Calculated properties

Calculations on huntite-type lanthanum iron borate (temperature: 600) with HSE06 (remark: without scattering by spins) yield a lattice thermal conductivity (LTC) along the highest-LTC direction, HSE06-BTE, 600 K of 2.41 W m-1 K-1, a mean phonon thermal conductivity κph at 600 K for isotopically pure material (Boltzmann transport, HSE06) of 2.32 W m-1 K-1, a BTE-calculated a-axis lattice thermal conductivity κL at T = 600 K at the HSE06 level of 2.41 W m-1 K-1, a BTE-calculated LTC along the b axis at 600 K using HSE06 of 2.41 W m-1 K-1 and a component of the lattice thermal conductivity tensor along c at 600 K (DFT-HSE06, BTE) of 2.07 W m-1 K-1.